We ran DFT-r2SCAN on LaRhPdSn (P-3m1) and found that its plasma frequency is 4.50 eV, its rms Fermi velocity is 5.06 ×10⁵ m/s, its resistivity times mean free path is 13.9 ×10⁻¹⁶ Ω m², its lowest plasma frequency is 3.06 eV, its highest plasma frequency is 5.06 eV and its resistivity times mean free path along best axis is 11.3 ×10⁻¹⁶ Ω m².